Computed values

the Mo(PF) adsorbate on Mo(110) was studied in rev-vdW-DF2 (remark: some starts fell apart, so it may be short-lived), where its shortest bond from adsorbate Mo to surface Mo equals 2.41 Å, its d(P_ads–Mo_surf), shortest equals 2.39 Å, its Mo–P bond length in the adsorbate equals 2.53 Å and its F–P bond length in the adsorbate equals 1.65 Å.